Simulation summary

Experiment gives AlSb (F-43m) an electron mobility of 200 cm²/(V s) (298 K) and a hole mobility of 0.042 m²/(V s) (300 K, pure). aluminium antimonide (AlSb) (F-43m) was studied in PBEsol on HSE06 bands with spin–orbit coupling, where its electron mobility averaged over all directions at 300 K equals 344.2 cm2/V·s, its electron mobility along the stress direction at 300 K equals 344.2 cm2/V·s, its mean electron mobility transverse to the applied stress at 300 K equals 344.2 cm2/V·s, its Tr(μh)/3 at T = 300 K equals 462.9 cm2/V·s, its 300 K mobility of holes in the loading direction equals 462.9 cm2/V·s and its average μh normal to the stress axis at 300 K equals 462.9 cm2/V·s.